Relaxed structures from a DFT study of EtOH adsorbed on GaAs(100)-(2×2), ending in As dimers with one H each

They can include metastable forms and reference structures, such as a clean host or a free molecule. Learned potentials proposed many of the starting structures, and made any amorphous part.

A slab (As40C2Ga32H14O), relaxed in r2SCAN+rVV10 with the first 36 atoms held:
89
Lattice="11.2952 0 0 0 11.2952 0 0 0 35" pbc="T T F"
H 3.93 3.989 5
H 10.189 4.482 5
H 9.578 9.637 5
H 4.541 10.13 5
As 6.582 0.918 6.049
As 1.889 1.906 6.049
As 0.935 6.565 6.049
As 7.537 7.554 6.049
As 3.645 3.647 6.444
As 10.473 4.824 6.444
As 9.293 9.295 6.444
As 4.826 10.472 6.444
Ga 2.819 0.202 7.573
Ga 5.653 2.621 7.573
Ga 0.199 2.83 7.589
Ga 2.625 5.642 7.589
Ga 8.466 5.85 7.573
Ga 0.005 8.269 7.573
Ga 5.846 8.477 7.589
Ga 8.273 11.289 7.589
As 9.883 1.412 8.899
As 7.059 4.236 8.864
As 4.236 7.059 8.899
As 1.412 9.883 8.864
As 4.236 1.412 9.125
As 9.883 7.059 9.125
As 1.412 4.236 9.158
As 7.059 9.883 9.158
Ga 0 0 10.434
Ga 5.648 0 10.434
Ga 2.824 2.824 10.434
Ga 8.471 2.824 10.434
Ga 0 5.648 10.434
Ga 5.648 5.648 10.434
Ga 2.824 8.471 10.434
Ga 8.471 8.471 10.434
As 4.29 4.19 11.839
As 9.834 4.277 11.838
As 9.934 9.843 11.842
As 4.183 9.928 11.838
As 1.451 1.363 11.855
As 7.021 1.459 11.852
As 7.102 7.008 11.853
As 1.37 7.11 11.851
Ga 8.501 0.012 13.122
Ga 11.266 2.815 13.121
Ga 2.844 5.647 13.107
Ga 5.626 8.47 13.108
Ga 5.659 2.849 13.399
Ga 8.468 5.615 13.399
Ga 0.002 8.496 13.4
Ga 2.822 11.271 13.401
As 1.415 4.231 14.437
As 7.061 9.883 14.437
As 9.861 1.435 14.501
As 4.228 7.065 14.468
As 4.243 1.41 14.866
As 7.064 4.231 14.907
As 9.888 7.049 14.865
As 1.409 9.886 14.906
Ga 11.263 0.25 16.092
Ga 2.593 2.856 16.064
Ga 0.241 5.6 16.07
Ga 5.612 5.881 16.07
Ga 2.846 8.226 16.095
Ga 8.25 8.509 16.054
Ga 5.892 11.258 16.068
Ga 8.488 2.611 16.162
As 10.498 3.64 17.242
As 3.643 4.829 17.212
As 4.827 9.29 17.217
As 9.291 10.469 17.218
As 7.541 0.891 17.642
As 0.945 1.906 17.624
As 1.896 6.554 17.625
As 6.575 7.565 17.593
O 7.37 4.323 18.544
H 3.971 4.485 18.646
H 6.973 5.205 18.583
H 10.229 4.004 18.681
H 4.521 9.629 18.659
H 9.609 10.105 18.65
H 8.177 2.973 19.808
C 7.578 3.882 19.89
H 5.705 2.838 20.058
H 8.169 4.625 20.439
C 6.274 3.594 20.603
H 5.665 4.497 20.684
H 6.463 3.223 21.613

A slab (As40C2Ga32H14O), relaxed in r2SCAN+rVV10 with the first 36 atoms held:
89
Lattice="11.2952 0 0 0 11.2952 0 0 0 35" pbc="T T F"
H 3.93 3.989 5
H 10.189 4.482 5
H 9.578 9.637 5
H 4.541 10.13 5
As 6.582 0.918 6.049
As 1.889 1.906 6.049
As 0.935 6.565 6.049
As 7.537 7.554 6.049
As 3.645 3.647 6.444
As 10.473 4.824 6.444
As 9.293 9.295 6.444
As 4.826 10.472 6.444
Ga 2.819 0.202 7.573
Ga 5.653 2.621 7.573
Ga 0.199 2.83 7.589
Ga 2.625 5.642 7.589
Ga 8.466 5.85 7.573
Ga 0.005 8.269 7.573
Ga 5.846 8.477 7.589
Ga 8.273 11.289 7.589
As 9.883 1.412 8.899
As 7.059 4.236 8.864
As 4.236 7.059 8.899
As 1.412 9.883 8.864
As 4.236 1.412 9.125
As 9.883 7.059 9.125
As 1.412 4.236 9.158
As 7.059 9.883 9.158
Ga 0 0 10.434
Ga 5.648 0 10.434
Ga 2.824 2.824 10.434
Ga 8.471 2.824 10.434
Ga 0 5.648 10.434
Ga 5.648 5.648 10.434
Ga 2.824 8.471 10.434
Ga 8.471 8.471 10.434
As 4.285 4.195 11.839
As 9.829 4.281 11.839
As 9.936 9.838 11.837
As 4.185 9.924 11.842
As 1.455 1.362 11.851
As 7.017 1.464 11.854
As 7.099 7.012 11.852
As 1.373 7.109 11.856
Ga 8.493 0.001 13.107
Ga 11.276 2.825 13.108
Ga 2.853 5.657 13.123
Ga 5.619 8.46 13.12
Ga 5.65 2.857 13.399
Ga 8.461 5.622 13.399
Ga 0.002 8.496 13.401
Ga 2.822 11.272 13.4
As 1.409 4.24 14.44
As 7.058 9.883 14.436
As 9.893 1.405 14.467
As 4.258 7.038 14.5
As 4.23 1.423 14.867
As 7.055 4.24 14.907
As 9.876 7.061 14.866
As 1.415 9.882 14.905
Ga 11.274 0.245 16.095
Ga 8.507 2.588 16.066
Ga 2.583 2.872 16.075
Ga 0.23 5.617 16.065
Ga 2.857 8.224 16.09
Ga 8.225 8.506 16.068
Ga 5.87 11.258 16.053
Ga 5.632 5.864 16.161
As 10.472 3.644 17.214
As 3.622 4.837 17.241
As 4.828 9.298 17.217
As 9.294 10.473 17.213
As 7.547 0.901 17.591
As 0.925 1.919 17.628
As 1.879 6.569 17.623
As 6.576 7.58 17.645
H 7.185 3.271 18.546
O 6.774 4.147 18.547
H 10.137 3.987 18.648
H 4.508 9.664 18.649
H 3.897 4.485 18.682
H 9.6 10.136 18.655
C 6.593 4.529 19.915
H 5.958 5.418 19.887
H 4.993 3.136 20.317
H 7.555 4.83 20.348
C 5.958 3.427 20.735
H 6.598 2.542 20.756
H 5.804 3.755 21.765

A slab (As40C2Ga32H14O), relaxed in r2SCAN+rVV10 with the first 36 atoms held:
89
Lattice="11.2952 0 0 0 11.2952 0 0 0 35" pbc="T T F"
H 3.93 3.989 5
H 10.189 4.482 5
H 9.578 9.637 5
H 4.541 10.13 5
As 6.582 0.918 6.049
As 1.889 1.906 6.049
As 0.935 6.565 6.049
As 7.537 7.554 6.049
As 3.645 3.647 6.444
As 10.473 4.824 6.444
As 9.293 9.295 6.444
As 4.826 10.472 6.444
Ga 2.819 0.202 7.573
Ga 5.653 2.621 7.573
Ga 0.199 2.83 7.589
Ga 2.625 5.642 7.589
Ga 8.466 5.85 7.573
Ga 0.005 8.269 7.573
Ga 5.846 8.477 7.589
Ga 8.273 11.289 7.589
As 9.883 1.412 8.899
As 7.059 4.236 8.864
As 4.236 7.059 8.899
As 1.412 9.883 8.864
As 4.236 1.412 9.125
As 9.883 7.059 9.125
As 1.412 4.236 9.158
As 7.059 9.883 9.158
Ga 0 0 10.434
Ga 5.648 0 10.434
Ga 2.824 2.824 10.434
Ga 8.471 2.824 10.434
Ga 0 5.648 10.434
Ga 5.648 5.648 10.434
Ga 2.824 8.471 10.434
Ga 8.471 8.471 10.434
As 4.286 4.195 11.838
As 9.83 4.28 11.839
As 9.935 9.839 11.839
As 4.185 9.924 11.841
As 1.453 1.362 11.852
As 7.018 1.462 11.852
As 7.1 7.01 11.852
As 1.372 7.109 11.855
Ga 8.496 0.006 13.111
Ga 11.272 2.821 13.111
Ga 2.852 5.656 13.118
Ga 5.619 8.46 13.118
Ga 5.655 2.858 13.397
Ga 8.464 5.622 13.401
Ga 0 8.495 13.402
Ga 2.82 11.27 13.399
As 1.41 4.239 14.436
As 7.06 9.881 14.433
As 9.88 1.417 14.479
As 4.253 7.041 14.496
As 4.234 1.421 14.86
As 7.057 4.239 14.908
As 9.879 7.059 14.871
As 1.411 9.882 14.905
Ga 5.874 11.257 16.048
Ga 11.268 0.248 16.092
Ga 8.504 2.605 16.103
Ga 2.586 2.866 16.064
Ga 0.236 5.611 16.068
Ga 5.633 5.869 16.148
Ga 2.854 8.223 16.09
Ga 8.225 8.507 16.069
As 10.487 3.64 17.223
As 3.631 4.827 17.232
As 4.822 9.304 17.21
As 9.29 10.475 17.218
As 7.539 0.901 17.596
As 0.937 1.912 17.623
As 1.889 6.561 17.626
As 6.566 7.585 17.637
O 7.084 4.224 18.48
H 6.845 3.293 18.581
H 4.505 9.668 18.643
H 10.179 3.986 18.66
H 3.924 4.466 18.669
H 9.595 10.135 18.66
H 7.988 5.655 19.581
C 7.489 4.703 19.769
H 8.227 4.017 20.203
H 5.608 5.611 20.279
C 6.313 4.893 20.701
H 5.79 3.948 20.867
H 6.649 5.267 21.67

A slab (As40C2Ga32H14O), relaxed in r2SCAN+rVV10 with the first 36 atoms held:
89
Lattice="11.2952 0 0 0 11.2952 0 0 0 35" pbc="T T F"
H 3.93 3.989 5
H 10.189 4.482 5
H 9.578 9.637 5
H 4.541 10.13 5
As 6.582 0.918 6.049
As 1.889 1.906 6.049
As 0.935 6.565 6.049
As 7.537 7.554 6.049
As 3.645 3.647 6.444
As 10.473 4.824 6.444
As 9.293 9.295 6.444
As 4.826 10.472 6.444
Ga 2.819 0.202 7.573
Ga 5.653 2.621 7.573
Ga 0.199 2.83 7.589
Ga 2.625 5.642 7.589
Ga 8.466 5.85 7.573
Ga 0.005 8.269 7.573
Ga 5.846 8.477 7.589
Ga 8.273 11.289 7.589
As 9.883 1.412 8.899
As 7.059 4.236 8.864
As 4.236 7.059 8.899
As 1.412 9.883 8.864
As 4.236 1.412 9.125
As 9.883 7.059 9.125
As 1.412 4.236 9.158
As 7.059 9.883 9.158
Ga 0 0 10.434
Ga 5.648 0 10.434
Ga 2.824 2.824 10.434
Ga 8.471 2.824 10.434
Ga 0 5.648 10.434
Ga 5.648 5.648 10.434
Ga 2.824 8.471 10.434
Ga 8.471 8.471 10.434
As 4.286 4.194 11.838
As 9.834 4.278 11.841
As 9.936 9.839 11.839
As 4.183 9.927 11.839
As 1.453 1.363 11.852
As 7.018 1.462 11.852
As 7.101 7.01 11.852
As 1.371 7.108 11.855
Ga 8.492 0 13.111
Ga 11.282 2.826 13.117
Ga 2.841 5.644 13.118
Ga 5.625 8.469 13.111
Ga 5.642 2.844 13.397
Ga 8.47 5.623 13.399
Ga 0.004 8.499 13.402
Ga 2.823 11.275 13.401
As 7.055 9.886 14.44
As 9.886 1.41 14.471
As 1.43 4.218 14.457
As 4.233 7.06 14.474
As 4.233 1.413 14.87
As 7.051 4.236 14.898
As 9.886 7.06 14.867
As 1.413 9.887 14.91
Ga 11.264 0.248 16.101
Ga 8.507 2.596 16.078
Ga 2.604 2.841 16.116
Ga 0.247 5.614 16.06
Ga 5.609 5.886 16.095
Ga 2.858 8.233 16.099
Ga 8.226 8.5 16.06
Ga 5.866 11.258 16.071
As 10.47 3.657 17.21
As 3.638 4.831 17.232
As 4.841 9.285 17.223
As 9.286 10.468 17.218
As 7.555 0.913 17.596
As 0.905 1.924 17.639
As 1.894 6.564 17.626
As 6.579 7.551 17.622
O 4.238 1.376 18.465
H 5.176 1.595 18.551
H 10.135 4.004 18.643
H 3.97 4.508 18.669
H 4.525 9.618 18.661
H 9.595 10.132 18.66
H 2.814 0.489 19.59
C 3.778 0.974 19.762
H 4.461 0.225 20.181
H 2.905 2.865 20.297
C 3.623 2.15 20.701
H 4.579 2.659 20.848
H 3.266 1.815 21.677
